When Pt_6 on NH-terminated TiN(111), NH filling every site of the next N layer (minimum-energy configuration found, non-reacted with the surface) is calculated with DFT (PBEsol) (remark: the same calculation in r2SCAN+rVV10 missed its lab check; a larger cell may hold a lower, longer shape; rests on an intact structure that is metastable against reacting with the surface; an idealized termination), the energy released per atom when isolated adatoms aggregate into the cluster (positive if exothermic) is 1.68 eV, the single-atom removal energy, referenced to an isolated adatom on the surface is 2.33 eV, the energy cost of dividing into two surface-bound clusters with 4 and 2 atoms is 2.97 eV and the energy cost of dividing into two surface-bound clusters with 3 and 3 atoms is 3.26 eV.
We ran harmonic transition-state theory on optB88-vdW//rev-vdW-DF2 on the reaction dmap* + N2H4* → Hdmap* + NH2NH* on Cu(111) (Hdmap: 1-dimethylamino-2-propanol, dmap: 1-dimethylamino-2-propoxide) (remark: the same calculation in rev-vdW-DF2 missed its lab check on barriers) and found that its log10 of the forward reaction rate per site in s⁻¹ at unit coverages and 200 °C is 6.6, its log10 of the forward reaction rate per site in s⁻¹ at unit coverages and 300 °C is 7.6, its log10 of the forward reaction rate per site in s⁻¹ at unit coverages and 400 °C is 8.3 and its log10 of the reverse rate constant in s⁻¹ at 300 °C, per site at unit coverages is 11.1.
We ran RPBE on diffusion of the interstitial H along the (211) twin boundary in θ-CuAl2 (remark: not checked against measurements) and found that its segregation energy relative to the same defect in bulk CuAl2 (negative = favourable) is -0.05 eV.
When m-HfO2 (P21/c) (0% biaxial strain relative to the polar phase's (011) plane, lowest-energy orientation for this phase) is calculated with HSE06 on r2SCAN+rVV10 geometries (remark: not checked against measurements), the theoretical E_g is 6.01 eV.
When oxygen vacancy near the SiO2/Si(001) interface (0.2 Å on the Si side of interface 2, site bonded to 2 Si atoms) is calculated with hybrid DFT (HSE06) (remark: one site in one model; one charge is only metastable; this method missed its lab check), the E(+2/+1) − E_V, with E_V of Si is -0.15 eV, the CTL (+2/+1) depth below the Si CBM is 1.28 eV, the thermodynamic charge-state transition energy (+2/+1) measured from the valence band top of amorphous SiO2 is 3.71 eV, the E_c − E(+2/+1), amorphous SiO2 is 3.76 eV, the E(+2/0) − E_V, with E_V of Si is -0.64 eV and the CTL (+2/0) depth below the Si CBM is 1.76 eV.
When an O atom (bonded to 1 In, 1 Ga and 1 Zn; 3.42 Å from the defect) at interstitial H (charge -1; as a hydroxyl; nearest metals Zn at 2.1 Å, Zn at 2.3 Å, Ga at 2.3 Å, In at 2.7 Å and In at 3.0 Å) in amorphous 2:1:1 indium-gallium-zinc oxide is calculated with HSE06 on r2SCAN geometries (remark: such values missed their lab check; a learned potential made the glass; it may ionize in a larger cell; metals trap two of the electrons, and in HSE06 such forms are almost never as stable as charge +1), the ¹⁷O C_Q is 4.48 MHz.
When an O atom (bonded to 3 Ga; 3.28 Å from the defect) at an O vacancy (charge +2; the missing O was bonded to 1 Ga and 2 Zn; nearest metals Ga at 1.8 Å, Zn at 2.1 Å, Zn at 2.2 Å, Ga at 3.2 Å and Zn at 3.5 Å) in non-crystalline Ga-Zn oxide of metal composition Ga:Zn = 1:1 is calculated with LAK on r2SCAN geometries (remark: such values missed their lab check; a learned potential made the glass), the ¹⁷O C_Q is 3.83 MHz.
We ran DFT (r2SCAN) on N-doped amorphous Ga-Zn-O (one N_O, Ga:Zn = 5:1) (charge -1, as a nitride ion, with N bonded to Ga at 1.82 Å, Ga at 1.87 Å, Ga at 1.87 Å) (remark: a learned potential made the glass) and found that its highest harmonic vibrational frequency of the defect atoms (host fixed) is 880 cm⁻¹ and its q_Bader of that N is -1.64 e.
We ran r2SCAN+rVV10 with HSE06 band edges on the N_Se defect in 2H-MoSe2 in #194 (remark: this method missed its lab check) and found that its (0/-) acceptor level above the valence band is 0.27 eV and its (0/-) acceptor level below the conduction band is 1.12 eV.
When the Pt_Si defect in zinc-blende Si0.5Ge0.5 in #216 (chemically ordered alloy, total spin moment of 1 μ_B in the +1 charge state and 2 μ_B in the 0 charge state) is calculated with DD-r2SCAN (remark: the same atoms are lower as another defect; the spin is unsure; from an extrapolated curve; such barriers missed their lab check, and real ones can be far lower), the classical electron trapping barrier from configuration-coordinate potential energy curves, defect charge +1 before capture is 1.23 eV and the classical barrier for hole capture at charge state 0 (configuration-coordinate diagram) is 0.22 eV.
We ran hybrid DFT (HSE06) on the Ru_i defect in fluorite CaF2 and found that its nearest-neighbour Ru–F distance, charge state -2 is 2.14 Å and its nearest-neighbour Ru–Ca distance, charge state -3 is 2.31 Å.
We ran ωB97M(2)//PBE0-D3(BJ) on the gas-phase reaction SnH3(NEtMe) → SnH3(NHMe) + C2H4 (remark: not checked against measurements) and found that its ΔH‡ (298 K), one step is 260.7 kJ mol⁻¹.
When a Si atom (in Cl4H2NSi2; bonded to 3 Cl and Si) of the adsorbed product of the step O-Si(SiCl3)Cl2* + NH3 → O-Si(SiCl3)Cl(NH2)* + HCl (earlier: Si2Cl6 binds at O-H and loses Cl as HCl; SiCl3 = trichlorosilyl) on α-cristobalite SiO2(101) with 4.9 single silanols per nm² (coverage 0.61 per nm²) is calculated with r2SCAN+rVV10 (remark: the product may have lower forms), the smallest bond length d(Si–Cl) is 2.03 Å, the distance from Si to its farthest bonded Cl neighbor is 2.05 Å, the interatomic distance between bonded Si atoms is 2.35 Å and the height above the topmost non-hydrogen atom of the adsorbate-free surface is 2.6 Å.
We ran DFT (r2SCAN) on S_N at the (111) CTB in BN in #216 (twinned by rotation, not reflection, net charge +1) (remark: not checked against measurements) and found that its dopant segregation energy at the site closest to the fault plane, taken from the side of the polar fault with the lower dopant energy, negative values meaning segregation is favored is -0.102 eV.
When the gas-phase dissociative ionization e⁻ + Mo(iPrCp)H → Mo(iPrCp)⁺ (rearranged) + H + 2 e⁻ is calculated with r2SCAN-D4//ωB97X-D3(BJ) (remark: not checked against measurements; a ground state's spin is unsure), the thermochemical onset at 0 K is 8.66 eV.
We ran DFT (LDA) on a bilayer van der Waals heterostructure of ZrS2 on GaSe with parallel AbbA BcA stacking (stacking listed bottom to top, anions in uppercase, layers strained to a common in-plane lattice constant) (remark: not checked against measurements) and found that its valence band edge E_v relative to the vacuum above the top surface is -6.026 eV and its conduction band edge E_c relative to the vacuum level on the upper side is -5.510 eV.
We ran RPBE//rev-vdW-DF2 on the reaction CH3CH* → CH3* + CH* on Ru(10-15) (remark: not checked against measurements) and found that its reaction energy with each species adsorbed separately is -0.45 eV.
We ran r2SCAN+rVV10 on polar orthorhombic (Pca21) HfO2 with Al on 12.5% of the cation sites and Nb on 12.5% of the cation sites (stress-free, one quasi-random Hf24Al4Nb4O64 cell, uniform polarization reversal with the polar and spacer layers swapping roles) and found that its average relative displacement of anions and cations on polarization reversal is 0.393 Å and its anion effective charge Z_eff averaged over its displacement is -1.91 e.
We ran DFT (r2SCAN) on a Zn atom (bonded to 4 O; 2.04 Å from the defect) at an O vacancy holding one H (charge +1; as H on metal; the missing O was bonded to 2 Ga and 1 Zn; nearest metals Zn at 2.0 Å, Ga at 2.5 Å, Ga at 3.3 Å, In at 3.6 Å and In at 3.7 Å) in low-density amorphous structure of InGaZnO4 at 4.75 grams per cubic centimetre (remark: such values missed their lab check; a learned potential made the glass; includes a lasting rearrangement of the glass) and found that its zinc-67 quadrupolar coupling C_Q is -32.0 MHz and its electric field gradient asymmetry parameter is 0.79.
When an H atom (neighbours Zn at 1.80 Å (which has 3 O), Zn at 1.81 Å (4 O); nearest O at 2.33 and 2.49 Å) at an O vacancy holding two H (charge +1; as two H on metals; the missing O was bonded to 1 In and 3 Zn; nearest metals In at 1.9 Å, Zn at 2.1 Å, Zn at 2.2 Å, Zn at 2.4 Å and In at 3.3 Å) in non-crystalline In-Zn oxide of metal composition In:Zn = 1:3 is calculated with LAK on r2SCAN geometries (remark: a learned potential made the glass; the structure isn't a minimum in HSE06; this form is never the stable one in HSE06), the ¹H a_iso is 649 MHz, the principal ¹H hyperfine coupling constant of least magnitude is 646 MHz, the ¹H hyperfine interaction along the principal axis of second-strongest coupling is 649 MHz and the largest-magnitude principal value of the ¹H hyperfine tensor is 651 MHz.
We ran a mean-field microkinetic model on optB88-vdW//rev-vdW-DF2 (worse than guessing on published processes) on Rh thermal ALD on Rh(111) with an (EtCp)Rh(cod)–H2 pulse sequence (doses: 10 Pa for 2 s then 100 Pa for 10 s, with 5 s purges, cod: 1,5-cyclooctadiene) (remark: this model missed its lab check; the model has no sink for the precursor's carbon, so any that stays limits growth; no sign that the precursor is stable; the window has gaps) and found that its upper temperature limit of the ALD window (scanned from 50 to 400 °C) is 400 °C.
We ran DFT (PBEsol) on the band of the O-C stretch of CH3 bonded to O (mixed with the bend of OH bonded to two Al and Hf; one mode per cell) at the reacting site after the step O-H* + Hf(MeCp)2Me(OMe) → O-Hf(MeCp)2(OMe)* + CH4 on hydroxylated (0001) surface of α-Al2O3 at a bridging OH coverage of 15.3 nm⁻² (cell area 1.4 nm²) (remark: not checked against measurements; the product may have lower forms) and found that its absolute IR intensity A per cell (E-field perpendicular to the surface) is 19 km/mol.
When single Li atom on free-standing ML 1T-HfS2 with a top-bottom S vacancy pair at the shortest possible separation (adatom at its adsorption site, supercell with 46 sheet atoms) is calculated with r2SCAN+rVV10, the ε_HOMO relative to E_vac on the atom's side is -4.58 eV and the LUMO energy relative to the vacuum level on the atom's side is -4.48 eV.
We ran r2SCAN-D4//ωB97X-D3(BJ) on gaseous GaCl3(AsH3) (name: (arsine)trichlorogallium) (remark: not checked against measurements) and found that its vertical IE is 10.17 eV, its VEA is 0.36 eV, its EA (adiabatic, anion made up of loosely associated fragments) is 1.62 eV and its VDE (fragmented anion, loosely held together) is 3.42 eV.
We ran HSE06 on r2SCAN geometries on an H on metal at interstitial H (charge -1) in amorphous In-Ga-Zn oxide (In:Ga:Zn = 5:1:6) (remark: such values missed their lab check, which had only other elements; a learned potential made the glass; some sites include a lasting rearrangement of the glass; most sites probably have a lower form) and found that its avg. absolute ²H QCC (C_Q, 16 sites) is 0.050 MHz, its smallest ²H NMR quadrupolar coupling magnitude C_Q in a set of 16 sites is 0.014 MHz, its ²H C_Q magnitude (max. of 16 sites) is 0.076 MHz, its 1σ variation over 16 sites in the unsigned ²H NMR quadrupolar coupling C_Q is 0.016 MHz, its size of the quadrupole coupling C_Q of ²H (mean over the 6 sites where it's bonded to 1 In and 1 Zn) is 0.055 MHz and its size of the quadrupole coupling C_Q of ²H (mean over the 4 sites where it's bonded to 2 Zn) is 0.049 MHz.
We ran scalar-relativistic r2SCAN on an isolated pair of neutral Sc and Pt atoms (lowest electronic state found, classical scattering by the repulsive part of the potential, by centre-of-mass energy) (remark: not checked against measurements) and found that its momentum-transfer cross section at 100 eV is 4.11 Å², its momentum-transfer cross section at 300 eV is 2.69 Å², its momentum-transfer cross section at 1000 eV is 1.53 Å² and its momentum-transfer cross section at 3000 eV is 0.819 Å².
When the aqueous cleavage of the Ge-N bond of Ge(OH)3-NHGeH3 (a cluster model of germanium oxynitride) by OH⁻ (plus 3 explicit H2O, etchant conc. 1 M, proceeding associatively) is calculated with B3LYP-D4/C-PCM (remark: this method missed its lab check), the increase in Gibbs energy at 25 °C across the pair of points setting the barrier in ωB97M-V is 34.4 kJ mol⁻¹.
We ran PBE0-D3(BJ) on gaseous Zr(CH2tBu)Cl3 and found that its r(Zr-C) between the central atom and the ligand is 2.176 Å, its r(Zr-Cl) between the central atom and the ligand is 2.334 Å, its q_IAO of the central Zr is 1.31 e and its net atomic charge of the central zirconium atom by Bader partitioning is 2.31 e.
When the reaction SiHCl(g) + H* → SiH2Cl* (insertion in a surface bond) at a surface Si atom on Si(111) with hydrogen termination (1.15 nm² supercell) is calculated with RPBE//r2SCAN+rVV10 (remark: not checked against measurements), the reactant adsorption energy (negative if bound) is -0.13 eV and the E_rxn of the product vs. separated reactants is -1.82 eV.
We ran HSE06-D3(BJ)//r2SCAN+rVV10 on the reaction Hf(hfac)* + 3 F* → Hf vacancy + HfF3(hfac)(g) at a top Hf atom (originally bonded to 6 F) on amorphous form of HfOF2 (1.39 nm² surface cell) (remark: not checked against measurements; a state may be metastable; one site of one small amorphous model) and found that its desorption energy (E_des) of the etch product is 2.74 eV.
We ran r2SCAN+rVV10 on an isolated slab of 10 cation layers cleaved from bulk rutile SnO2 (P42/mnm) along the (100) plane (zero adsorbate coverage) (remark: the same calculation in HSE06 missed its lab check; the k-mesh can miss a band edge) and found that its ionization energy from the bulk VBM averaged over both surfaces is 8.36 eV.
We ran HSE06 on r2SCAN geometries on a Ga atom (neighbours O at 1.83, 1.89, 1.91 and 1.96 Å; nearest metal Ga at 3.00 Å; 1.88 Å from the defect) at an O vacancy (charge +1; the missing O was bonded to 3 Ga; nearest metals Ga at 1.6 Å, Ga at 1.9 Å, Ga at 2.3 Å, Ga at 3.0 Å and Ga at 3.7 Å) in amorphous Ga2O3 (remark: a learned potential made the glass; this form is never the stable one in HSE06) and found that its s contribution to the local spin moment in the PAW sphere is 0.019 electrons, its p-projected spin density integrated over the atomic PAW sphere is 0.025 electrons and its d-orbital spin population in the atom's PAW sphere is 0.012 electrons.